First-principles data

Compound  Space group  Functional  Result
Sr2PdPt4Sb3  P-4m2  DFT-r2SCAN  field gradient Vzz (Pd) 0.54 ×10²¹ V/m²
Y4Ir  I4/m  DFT-r2SCAN  field gradient Vzz (Ir) 5.69 ×10²¹ V/m²; field gradient's asymmetry (Ir) 0.00; quadrupole coupling size (Ir) 112 MHz; highest NQR line (Ir) 56.1 MHz
LaGd2Mg3Ir2Pt  Amm2  DFT-r2SCAN  field gradient Vzz (La) 0.61 ×10²¹ V/m²; field gradient's asymmetry (La) 0.18; quadrupole coupling size (La) 3.06 MHz; highest NQR line (La) 0.653 MHz
InHfIrO6  P42nm  DFT-r2SCAN  field gradient Vzz (Hf) 18.9 ×10²¹ V/m²; field gradient's asymmetry (Hf) 0.19